| crystal | space group | case | theory | remark | result |
|---|---|---|---|---|---|
| Al4 cluster on Cu(100) | - | lowest-energy structure found, unreacted with the surface | r²SCAN+rVV10 | this method missed its lab check; a larger cell may hold a lower, longer shape | energy gain per atom on clustering of isolated adatoms (positive if clustering is favorable) 0.23 eV; dissociation energy for loss of one atom as an isolated adatom 0.51 eV; energy per metal atom referenced to the bulk phase of the metal -0.28 eV; E_b = (E_slab + n E_atom − E_cluster/slab)/n 4.02 eV; energy cost of dividing into two surface-bound clusters with 2 and 2 atoms 0.63 eV |
| amorphous In-Ga-Zn oxide (In:Ga:Zn = 5:1:3) | - | In atom (bonded to 6 O; 3.86 Å from the defect) at an O vacancy (charge +2; the missing O was bonded to 3 In; nearest metals In at 2.1 Å, In at 2.4 Å, In at 2.5 Å, Ga at 3.1 Å and Zn at 3.5 Å) | r2SCAN | such values missed their lab check, which had only other elements; a learned potential made the glass | QCC C_Q for In-115 218 MHz; quadrupolar asymmetry 0.53 |
| reaction AlH(Cp)* → AlH* + (Cp)* on Al/Rh-terminated RhAl(110) | - | - | optB88-vdW//rev-vdW-DF2 | this method puts whole depositions too far uphill | ΔE of reaction with adsorbates at infinite separation 0.00 eV |
| wurtzite-type AlN with magnesium substituted on 8.33% and tantalum on 4.17% of the cation sites | - | stress-free, Al₄₂Mg₄Ta₂N₄₈ SQS supercell, one configuration, monodomain | r²SCAN+rVV10 | not checked against measurements | stiffness coefficient C11 371 GPa; stiffness coefficient C12 137 GPa; stiffness coefficient C13 113 GPa; stiffness coefficient C33 327 GPa; stiffness coefficient C44 113 GPa |
| F loss from MoOF₄⁺ to give MoOF₃⁺ in the gas phase | - | - | ωB97M-V//ωB97X-D3(BJ) | not checked against measurements | dissociation energy at 0 K 0.24 eV |
| a-InGaZnO₄ cooled at a rate of 3 × 10¹² K/s | - | Ga atom (bonded to 4 O; 3.36 Å from the defect) at an O vacancy (charge +2; the missing O was bonded to 1 In, 1 Ga and 2 Zn; nearest metals Zn at 2.1 Å, Zn at 2.2 Å, Ga at 2.2 Å, In at 2.3 Å and Ga at 2.9 Å) | HSE06 on r²SCAN geometries | such values missed their lab check; a learned potential made the glass | ⁷¹Ga quadrupolar coupling constant C_Q -22.5 MHz |
| W(110) bearing a layer of W adatoms | - | A = 1.14 nm² | rev-vdW-DF2 | - | φ (coverage 0.9 nm⁻²) 4.57 eV; average net Bader charge on each adsorbate at 0.9 nm^-2 -0.18 e; φ (coverage 14.1 nm⁻²) 4.99 eV; average net Bader charge on each adsorbate at 14.1 nm^-2 -0.07 e |
| tetragonal hafnium silicide (Hf₂Si) | I4/mcm | stoichiometric composition | RPBE + transition-state theory with r²SCAN vibrations | the same calculation in r2SCAN missed its lab check on diffusion in compounds; a lower path may exist | Arrhenius activation energy of the c-axis mass-transport diffusion coefficient of Hf (not the tracer coefficient) at 300 °C 5.35 eV; log₁₀ of the c-axis Hf diffusivity for net mass transport (not the tracer diffusivity) in cm²/s at 100 °C -72.7; log₁₀ of the c-axis Hf diffusivity for net mass transport (not the tracer diffusivity) in cm²/s at 300 °C -47.5; log₁₀ of the c-axis Hf diffusivity for net mass transport (not the tracer diffusivity) in cm²/s at 400 °C -40.5 |
| Pca21-phase HfO₂ with scandium on 6.25% of its cation sites, 1.56% of its O sites vacant to compensate and a further 3.12% vacant without compensation | - | no applied stress, one quasirandom Hf₃₀Sc₂O₆₁ supercell, single-domain homogeneous reversal, Pbcm-mediated, O crossing from one side of the cation planes to the other | PBEsol | the same calculation in r2SCAN+rVV10 missed its lab check; real films switch at far lower fields | intrinsic coercive field from the maximum slope of the switching path, forward 17.6 MV/cm; intrinsic coercive field for backward switching, from the steepest slope of the energy path 17.1 MV/cm |
| B3-type AlN with Gd at 25% cation-site occupancy | - | fully relaxed, single Al₃₆Gd₁₂N₄₈ SQS | HSE06 on r²SCAN+rVV10 geometries | not checked against measurements; 4f levels left out | E_VBM − E_VBM(wurtzite), aligned at the anions -0.10 eV; conduction-band offset relative to the wurtzite phase, aligned at the anions -0.16 eV |
| gaseous WMe | - | name: methyltungsten | PBE0-D3(BJ)//ωB97X-D3(BJ) | - | electronic energy of the quartet relative to the sextet 0.72 eV |
| cubic Ge1 Si1 | F-43m | recoil event initiated on the silicon sublattice, 11.9 eV PKA bonded to 4 Ge, 144-atom supercell, 0 K, recoil along [0.27 -0.77 1], 48° from the direction to a bonded neighbor, impact parameter 1.0 Å relative to the Si atom 3.8 Å ahead, single trajectory | RPBE on r²SCAN geometries | not checked against measurements | excess potential energy ΔE_pot over the pristine lattice at the trajectory's highest-energy snapshot 8.53 eV |
| gas-phase dissociative ionization e⁻ + TiCl2(NEt2) → TiCl(NEt2)⁺ + Cl + 2 e⁻ | - | - | PBE0-D3(BJ)//ωB97X-D3(BJ) | not checked against measurements | thermochemical threshold at 0 K 11.02 eV |
| MeSH adsorbed on bare Cu2O(111) | - | adsorbed as the whole molecule, 0.81 per square nanometre | r²SCAN+rVV10 | not checked against measurements | E_slab+ads − E_slab − E_ads,free -1.56 eV |
| thermal ALD of RhSi on Si-terminated MnP-type RhSi(011) (axes b < a < c) from [RhCl(CO)2]2, then Si3H8 | - | doses: 10 Pa for 2 s then 100 Pa for 10 s, with 5 s purges | a mean-field microkinetic model on r²SCAN+rVV10//rev-vdW-DF2 (worse than guessing on published processes) | this model missed its lab check; growth from the precursor alone may be false; the model has no sink for the precursor's carbon, so any that stays limits growth; no sign that the precursor is stable; some by-products' volatility is assumed; saturation is unsure, as dense layers rebuild the surface; a dose's limit may be the assumed depth at some temperatures | T_max of the ALD window (temperature scan from 50 to 400 °C) 400 °C |
| cation–anion co-doped tetragonal HfO₂ (P42/nmc) with Nb on 3.12% of cation sites and N on 1.56% of anion sites | - | fully relaxed, single Hf₃₁NbO₆₃N SQS | r²SCAN+rVV10 | not checked against measurements | Hill-averaged bulk modulus 202 GPa; polycrystalline shear modulus in the Hill approximation 65 GPa |
| polar Pca2₁ HfO₂ with cation-site V and anion-site N fractions of 3.12% and 1.56% respectively | - | no applied stress, one quasirandom Hf₃₁VO₆₃N supercell, single-domain homogeneous reversal, Pbcm-mediated, O crossing from one side of the cation planes to the other | LDA | not checked against measurements | polarisation switching barrier 156.6 meV per formula unit; reaction energy of polarization switching, E_final − E_initial, without dopant rearrangement 0.1 meV per formula unit; P_s along c (ΔP/2) 67.7 μC/cm2 |
| HI/Co(0001), clean surface | - | adsorbed as the whole molecule, 1.19 per square nanometre | r²SCAN+rVV10 | at best metastable, as a reacted form is lower in r2SCAN+rVV10 | Q_Bader(adsorbate), net 0.06 e; adsorption-induced work function change -0.90 eV; absolute Hirshfeld spin moment of the adsorbate 0.03 μ_B |
| SiHCH₃* → SiCH₃* + H* on the Si-terminated tetragonal MoSi₂(112) surface | - | - | RPBE//rev-vdW-DF2 | not checked against measurements; the surface itself rearranges | ΔE of reaction with adsorbates at infinite separation -0.31 eV |
| vacuum-separated HfO₂ (100) slab containing 7 cation planes and constructed from the tetragonal structure (space group P42/nmc) | - | indices defined for lattice constants 3.6, 3.6, 5.2 Å, nothing adsorbed | HSE06 on r²SCAN+rVV10 geometries | not checked against measurements; the k-mesh can miss a band edge | depth of the bulk conduction band minimum below the mean vacuum level of the two faces 0.59 eV |
| tetragonal calcium nickel nitride (CaNiN) | P4₂/mmc | - | r²SCAN + Boltzmann transport | this method missed its lab check | phonon-limited electrical resistivity along a at 295 K 2.69 μΩ-cm; electrical resistivity due to phonon scattering at 295 K, current along c 115 μΩ-cm; orientationally averaged phonon-limited resistivity at 295 K 3.98 μΩ-cm |
| TaN | P-62m | O trapped at a vacancy of Ta, the lowest of the inequivalent Ta sites | r2SCAN | not checked against measurements | base-10 logarithm of the number of vacancies per host atom needed to bind half of the oxygen atoms at 100 °C -4.2; base-10 logarithm of the number of vacancies per host atom needed to bind half of the oxygen atoms at 400 °C -2.7; base-10 logarithm of the number of vacancies per host atom needed to bind half of the oxygen atoms at 800 °C -2.1 |
| Ni 3-atom cluster on the bare (001) face of tetragonal W₂N (β-Mo₂N-type) | - | lowest-energy structure found, unreacted with the surface | PBEsol | the same calculation in r2SCAN+rVV10 missed its lab check; rests on an intact structure that is metastable against reacting with the surface; the surface is metastable, as it has a lower form | energy gain per atom on clustering of isolated adatoms (positive if clustering is favorable) 0.02 eV; dissociation energy for loss of one atom as an isolated adatom 0.54 eV; energy per metal atom referenced to the bulk phase of the metal 0.20 eV; E_b = (E_slab + n E_atom − E_cluster/slab)/n 5.26 eV |
| LiRh3 | Imm2 | axes a < c < b | r²SCAN + Boltzmann transport with electron-phonon scattering | this method missed its lab check | phonon-limited electrical resistivity along a at 295 K 7.51 μΩ-cm; phonon-limited electrical resistivity along b at 295 K 18.5 μΩ-cm; electrical resistivity due to phonon scattering at 295 K, current along c 12.0 μΩ-cm; phonon-limited resistivity 3/Tr(σ) at 295 K 11.1 μΩ-cm; electron mean free path λ at 295 K, from the ρλ product and the phonon-limited resistivity 5.75 nm |